formula & space group & case & theory & remark & result \\
\hline
TiCuNi$_{4}$ & R3m & - & DFT-PBEsol & - & bulk modulus 205 GPa \\
ordered Pd$_{5}$Zn$_{0.5}$Cd$_{0.5}$ & P4/mmm & - & DFT-PBEsol & - & volume 14.7 Å³ per atom \\
K3NbO2Se2 & Fmm2 & - & DFT-HSE06 & - & volume 30.4 Å³ per atom \\
PbSnO$_{3}$ & R$\bar{3}$ & Al atom occupying a Sn lattice site, 1/8 substitution & DFT-r2SCAN & - & lattice constant a 5.393 Å; lattice constant c 20.02 Å; mean distance from the doped site to its 6 nearest neighbours 1.931 Å; change in volume per atom -3.416 % \\
ordered Cd$_{0.4}$Hg$_{0.6}$Te & Imm2 & - & MACE-MPA-0 (machine-learned potential) & - & bulk modulus 35 GPa \\
BaYBi & I4/mmm & (001) facet, 9.1 Å thin film & optB88-vdW & - & density of states within about 0.2 eV of the Fermi level 1.242 states/eV per atom \\
NdH2O2Cl & P21/m & neutral O-site vacancy (V_O) (site 1 of 2), 24-atom cell, from the pure elements & MACE-MPA-0 (machine-learned potential) & - & formation energy 4.37 eV \\
Ca$_{2}$Mn$_{3}$ReO$_{16}$ & Cm & - & r2SCAN+D3(BJ) & - & energy of mixing from CaMn2O8 and CaRe2O8 in the P-3m1 structure 0.796 meV/atom \\
Hf$_{3}$Zr$_{3}$CN$_{3}$ & Cm & neutral vacant N site (site 1 of 3), 30-atom simulation cell, with respect to the elemental phases & DFT-r2SCAN & - & formation energy 3.87 eV \\
Ti5VIr6 & Immm & - & DFT-r2SCAN & - & calculated band gap 0.00 eV \\
Ti$_{4}$N$_{2}$AsSb & P$\bar{6}$m2 & Si atom occupying an As lattice site, 1/4 substitution & OFR2 & - & density of states within about 0.4 eV of the Fermi level 0.542 states/eV per atom \\
IrNi$_{2}$ & I4/mmm & Cu atom occupying a Ni lattice site, 1/18 substitution & optPBE-vdW & - & density of states within about 0.4 eV of the Fermi level 1.744 states/eV per atom \\
Ti$_{4}$C$_{2}$SSe & P$\bar{6}$m2 & (11$\bar{2}$0) facet, 4.8 Å thin film & r2SCAN+D3(BJ)-ATM & doubtful & density of states within about 0.2 eV of the Fermi level 0.381 states/eV per atom \\
Na$_{3}$GaI$_{4}$ & I4/mmm & (100) facet, 12.8 Å thin film & DFT-r2SCAN & - & electron affinity 2.22 eV \\
Ti3Se2 & I4/mmm & P substituting for Se, 1 in 10 & HSE06+D3(BJ) & doubtful: it includes the strain energy of another functional's geometry & substitution energy 0.77 eV \\
Fe$_{2}$Pt$_{3}$Ni$_{3}$ & I4$_{1}$22 & neutral vacant Fe site, 32-atom simulation cell, with respect to the elemental phases & PET-OMat-S (machine-learned potential) & - & formation energy 1.40 eV \\